First-principles data

1. (101)-oriented alpha-cristobalite SiO2 with 4.9 Q3 Si-OH surface sites per nm², band of the O-H stretch of hydrogen-bonded OH bonded to Al and Si (one mode per cell) at the reacting site after the step Al-O-H* + HfCl4 → Al-O-HfCl3* + HCl (earlier: AlMe3 monomer binds at O-H and loses Me as CH4, then H2O replaces the grafted group's Me with OH, releasing CH4 (twice)), cell area 1.6 nm²: PBEsol (remark: such values missed their lab check in r2SCAN+rVV10; the product may have lower forms) harmonic frequency ω 2865 cm-1